CsH3As4O12 in P1
functional: r²SCAN
volume per atom: 13 Å^3/atom

La₃Co₂Ga₄ in C2/m
functional: r²SCAN
volume per atom: 22 Å^3/atom